DFT results

formula  system  theory  remark  result
bare Mo(110) surface  HfCl4 adsorbed on a full inhibitor layer of acetic acid (bound by AcOH → C2H3O* + O* + ½ H2; 3.9 per nm²), less one molecule per cell,, 1.54 nm² cell, gas at 10 Pa  transition-state theory on optB88-vdW//r2SCAN+rVV10  not checked against measurements; with estimated vibrations  log10 of the equilibrium fractional coverage by the intact molecule, ignoring reactions (250 °C) 0.0
amorphous SiO2 with 4.1 OH/nm²  bis(ethylbenzene)molybdenum adsorbed on a full inhibitor layer of (dimethylamino)trimethylsilane (bound by SiMe3(NMe2) + H* → SiC3H9* + C2H7N; 2.8 per nm²), 1.45 nm² cell, gas at 10 Pa  transition-state theory on rev-vdW-DF2//r2SCAN+rVV10  not checked against measurements; one patch of a glass that a learned potential made; the slab has a lower form; with estimated vibrations  log10 of the equilibrium fractional coverage by the intact molecule, ignoring reactions (250 °C) -9.5
bare W(110) surface  tetrakis(dimethylamido)zirconium adsorbed, 1.13 nm² cell, gas at 10 Pa  transition-state theory on optB88-vdW//r2SCAN+rVV10  not checked against measurements  log10 of the equilibrium fractional coverage by the intact molecule, ignoring reactions (250 °C) 0.0
bare Cu(111) surface  bis(ethylcyclopentadienyl)ruthenium adsorbed on a full inhibitor layer of methanesulfonic acid (bound by MeSO3H → CH3SO3* + ½ H2; 5.4 per nm²), 1.48 nm² cell, gas at 10 Pa  transition-state theory on optB88-vdW//r2SCAN+rVV10  not checked against measurements; the reference layer relaxed to a lower form; with estimated vibrations  log10 of the equilibrium fractional coverage by the intact molecule, ignoring reactions (250 °C) -7.1
amorphous HfO2 with 6.7 OH/nm²  (3-aminopropyl)triethoxysilane adsorbed, 1.19 nm² cell, gas at 10 Pa  transition-state theory on r2SCAN+rVV10  not checked against measurements; one patch of a glass that a learned potential made  log10 of the equilibrium fractional coverage by the intact molecule, ignoring reactions (250 °C) 0.0
bare TiN(100) slab  tricarbonyl(trimethylenemethane)ruthenium adsorbed on a full inhibitor layer of pyrrole (bound by pyrrole → C4H4N* + ½ H2; 3.9 per nm²), less one molecule per cell,, 1.78 nm² cell, gas at 10 Pa  transition-state theory on r2SCAN+rVV10  not checked against measurements; the inhibitors move aside, over an unknown barrier; with estimated vibrations  log10 of the equilibrium fractional coverage by the intact molecule, ignoring reactions (250 °C) -2.2
Cl-terminated Si(100)-(2×1), one Cl per surface dimer atom  PCl3 adsorbed, 1.18 nm² cell, gas at 10 Pa  transition-state theory on r2SCAN+rVV10  not checked against measurements  log10 of the equilibrium fractional coverage by the intact molecule, ignoring reactions (250 °C) -9.8
bare Ru(0001) surface  MoO2Cl2 adsorbed on a full inhibitor layer of trimethoxy(propyl)silane (bound by Si(nPr)(OMe)3 → SiC6H15O3* + ½ H2; 1.9 per nm²), less one molecule per cell,, 1.57 nm² cell, gas at 10 Pa  transition-state theory on r2SCAN+rVV10  not checked against measurements; with estimated vibrations  log10 of the equilibrium fractional coverage by the intact molecule, ignoring reactions (400 °C) 0.0
amorphous Ta2O5 with 4.7 OH per nm²  tricarbonyl(trimethylenemethane)ruthenium adsorbed on a full inhibitor layer of acetic acid (bound by AcOH + OH* → C2H3O2* + H2O; 3.9 per nm²), 1.27 nm² cell, gas at 10 Pa  transition-state theory on rev-vdW-DF2//r2SCAN+rVV10  not checked against measurements; one patch of a glass that a learned potential made; the slab has a lower form; with estimated vibrations  log10 of the equilibrium fractional coverage by the intact molecule, ignoring reactions (250 °C) -8.2
amorphous Si3N4 with 4.3 NH2 and 4.3 NH per nm²  SiHCl3 adsorbed, 1.16 nm² cell, gas at 10 Pa  transition-state theory on ωB97M-V//r2SCAN+rVV10  not checked against measurements; includes a surface proton's move; one patch of a glass that a learned potential made; the slab has a lower form  log10 of the equilibrium fractional coverage by the intact molecule, ignoring reactions (250 °C) -5.7
AlN(0001) fully covered by NH2 and NH3 in a 3:1 ratio, one per top Al site  bis(dimethylamino)dimethylsilane adsorbed, 1.00 nm² cell, gas at 10 Pa  transition-state theory on rev-vdW-DF2//r2SCAN+rVV10  not checked against measurements; the polar slab has an unscreened field  log10 of the equilibrium fractional coverage by the intact molecule, ignoring reactions (250 °C) -9.5
amorphous Al2O3 with 7.2 OH/nm²  WCl5 adsorbed on a full inhibitor layer of acetylacetone (enol) (bound by Hacac + OH* → C5H7O2* + H2O; 3.6 per nm²), less one molecule per cell,, 1.11 nm² cell, gas at 10 Pa  transition-state theory on r2SCAN+rVV10  not checked against measurements; one patch of a glass that a learned potential made; the slab has a lower form; with estimated vibrations  log10 of the equilibrium fractional coverage by the intact molecule, ignoring reactions (400 °C) -5.6
amorphous TiO2 with 4.1 OH/nm²  RuO4 adsorbed, 1.46 nm² cell, gas at 10 Pa  transition-state theory on r2SCAN+rVV10  not checked against measurements; one patch of a glass that a learned potential made  log10 of the equilibrium fractional coverage by the intact molecule, ignoring reactions (250 °C) -6.0
Cu2O(100) with 5.6 bridging OH per nm² (a model of copper's native oxide)  MoCl5 adsorbed on a full inhibitor layer of bis(dimethylamino)dimethylsilane (bound by SiMe2(NMe2)2 + H* → SiC4H12N* + C2H7N; 1.4 per nm²), 1.43 nm² cell, gas at 10 Pa  transition-state theory on r2SCAN+rVV10  not checked against measurements; with estimated vibrations  log10 of the equilibrium fractional coverage by the intact molecule, ignoring reactions (400 °C) 0.0
model Ru native oxide: disordered RuO2 overlayer on Ru(0001), 3.8 OH per nm²  HfCl4 adsorbed on a full inhibitor layer of aniline (bound by aniline + OH* → C6H6N* + H2O; 3.8 per nm²), 1.57 nm² cell, gas at 10 Pa  transition-state theory on rev-vdW-DF2//r2SCAN+rVV10  not checked against measurements; its electronic state is in doubt; one patch of a glass that a learned potential made; with estimated vibrations  log10 of the equilibrium fractional coverage by the intact molecule, ignoring reactions (250 °C) -12.0
bare Pt(111) surface  HfCl4 adsorbed on a full inhibitor layer of acetic acid (bound by AcOH → C2H3O2* + ½ H2; 7.2 per nm²), 1.67 nm² cell, gas at 10 Pa  transition-state theory on rev-vdW-DF2//r2SCAN+rVV10  not checked against measurements; with estimated vibrations  log10 of the equilibrium fractional coverage by the intact molecule, ignoring reactions (250 °C) -10.8